DFT results

| formula | symmetry | measured | method | shear modulus [GPa] | modulus of elasticity in tension [GPa] |
|---|---|---|---|---|---|
| Ag2GeTe2Se | Cmc21, no. 36 | - | r²SCAN+rVV10 | 13 | 35 |
| BePdSe2 | P-4m2, no. 115 | - | r²SCAN | 25 | 68 |
| MgInAlS4 | Imma, no. 74 | - | r²SCAN+rVV10 | 35 | 91 |
| ScTe | Fm-3m, no. 225 | - | r²SCAN | 33 | 84 |
| half-Heusler TiCoSb | F-43m, no. 216 | Young's modulus = 196 GPa (half-Heusler, polycrystal, PEM) | r²SCAN | 85 | 215 |
| Cr4RuC4 | R3m, no. 160 | - | r²SCAN | 218 | 517 |
| Nb6CdSi | F4132, no. 210 | - | r²SCAN | 58 | 155 |
| Sr2ZnF2 | I4/mmm | - | r²SCAN | 17 | 43 |
| Ir2PtInSn2 | Amm2, no. 38 | - | r²SCAN | 75 | 196 |
| tetragonal scheelite BiVO4 | I41/a | - | r²SCAN+D4 | 48 | 131 |
| ThNF | R-3m, no. 166 | - | r²SCAN | 67 | 174 |
| YRh4Cd | F-43m, no. 216 | - | r²SCAN | 67 | 178 |
| Zr2Co2SnTe | I-42d, no. 122 | - | r²SCAN+rVV10 | 84 | 211 |
| In3O3N | R-3m, no. 166 | - | r²SCAN | 60 | 160 |
| NiAs-type PtSb | - | - | r²SCAN | 34 | 95 |
| Ag2Sc3AsTe4 | R-3m, no. 166 | - | r²SCAN+rVV10 | 18 | 49 |
| PaAl2Ge | P4/mmm | - | r²SCAN | 67 | 165 |
| MgSiF6 | P312, no. 149 | - | r²SCAN | 52 | 128 |
| AcAlO3 | Pm-3m, no. 221 | - | r²SCAN | 135 | 331 |
| TlCuHfTe3 | Cmcm, no. 63 | - | r²SCAN+rVV10 | 21 | 53 |
| Ta2V3Ge | R-3m, no. 166 | - | r²SCAN | 84 | 222 |
| Ca6As2Se3 | C2/m, no. 12 | - | r²SCAN+rVV10 | 25 | 61 |
| CoNi | R-3m | CoNi (fcc, Fm-3m): shear modulus = 69.6 GPa, Young's modulus = 183.4 GPa (tensile test) | r²SCAN | 100 | 261 |
| Nb3TeIBr3Cl3 | P3m1, no. 156 | - | r²SCAN+rVV10 | 14 | 36 |